| Formula | System | Method | Remark | Result |
|---|---|---|---|---|
| amorphous Al2O3 with 7.2 OH per nm² | reaction O-H* + MoO2Cl2 → O-MoO2Cl* + HCl at a full inhibitor layer of CF3C2H4SH (bound by CF3C2H4SH + OH* → C3H4SF3* + H2O; 2.7 per nm²), 1.11 nm² cell | rev-vdW-DF2//r2SCAN+rVV10 | not checked against measurements; one patch of a glass that a learned potential made; the slab has a lower form | reaction energy before product desorption, relative to the separated reactants 0.05 eV |
| bare TiN(100) surface | reaction SiMe2(tBu)(NMe2) → SiMe2(tBu)* + NMe2* (SiMe2(tBu)(NMe2) = (tert-butyl)(dimethylamino)dimethylsilane), cell footprint 1.16 nm² | optB88-vdW//r2SCAN+rVV10 | not checked against measurements | reaction energy before product desorption, relative to the separated reactants -0.52 eV |
| (OH + H)/Si(100)-(2×1) (1 OH and 1 H per dimer, all OH on the same side of the row) | reaction aniline → NHPh* + H* (by N-H scission, opening one of the surface's Si-Si bonds), cell footprint 1.18 nm² | optB88-vdW//r2SCAN+rVV10 | not checked against measurements | reaction energy to the adsorbed products relative to the separated reactants (annealed surface) -0.94 eV |
| a-SiO2 slab with 4.1 surface OH per nm² | reaction [C2H3O2]* + MoF6 → F* + [C2H3O2]MoF5 at a full inhibitor layer of acetic acid (bound by AcOH + OH* → C2H3O2* + H2O; 3.4 per nm²), cell footprint 1.45 nm² | rev-vdW-DF2//r2SCAN+rVV10 | not checked against measurements; one patch of a glass that a learned potential made; the separated products may be too high; the slab has a lower form | reaction energy from the separated reactants to the separated products -0.12 eV |
| bare (111) face of copper | reaction [C2H3O2]* + HfCl4 → Cl* + [C2H3O2]HfCl3* at a full inhibitor layer of acetic acid (bound by AcOH → C2H3O2* + ½ H2; 6.7 per nm²), less one molecule per cell,, cell footprint 1.48 nm² | r2SCAN+rVV10 | not checked against measurements | reaction energy before product desorption, relative to the separated reactants -1.90 eV |
| AlCl3F(ads) → AlCl3(ads) + F(ads) on Al-terminated Al3Ti(110) | - | rev-vdW-DF2 | this method puts whole depositions too far uphill | energy change of the surface reaction, each species adsorbed on its own -0.02 eV |
| CH3CCH(ads) → CH2CCH(ads) + H(ads) on Al-terminated RuAl(100) | - | rev-vdW-DF2 | not checked against measurements; the program warned about an electronic state | energy change of the surface reaction, each species adsorbed on its own 0.07 eV |
| bare (110) face of tungsten | reaction AlMe2(OiPr) → AlC4H10O* + CH3* (AlMe2(OiPr) = isopropoxodimethylaluminium) at a full inhibitor layer of (dimethylamino)trimethylsilane (bound by SiMe3(NMe2) → SiC5H14N* + ½ H2; 2.0 per nm²), cell footprint 1.48 nm² | optB88-vdW//r2SCAN+rVV10 | not checked against measurements; other bonds change too | reaction energy before product desorption, relative to the separated reactants -1.32 eV |
| the reaction Ir(cyclo[CCH2CH2CHCHCH2CH2CH])* → Ir* + cyclo[CCH2CH2CHCHCH2CH2CH]* on Ir(111) precovered with 3.9 O per nm² | 1.03 nm² cell | RPBE//rev-vdW-DF2 | this method puts whole depositions too far uphill | energy change of the surface reaction, each species adsorbed on its own 0.96 eV |
| dissociation of Si(CH3)2(OC(CF3)(CHC(CF3)(O)))* into Si(CH3)(OC(CF3)(CHC(CF3)(O)))* and CH3* on Ru(0001) | - | RPBE//rev-vdW-DF2 | not checked against measurements | energy change of the surface reaction, each species adsorbed on its own -0.35 eV |
| bare (110) face of molybdenum | reaction MeSH → CH3S* + H* (by C-H scission; MeSH = methanethiol), cell footprint 1.12 nm² | rev-vdW-DF2//r2SCAN+rVV10 | not checked against measurements | reaction energy to the adsorbed products relative to the separated reactants (annealed surface) -2.05 eV |
| CH3C(CH3)NC(CH3)N(a) → CH3C(CH3)N(a) + CH3CN(a), CoSi(100), Co/Si termination | - | rev-vdW-DF2 | not checked against measurements | energy change of the surface reaction, each species adsorbed on its own -0.34 eV |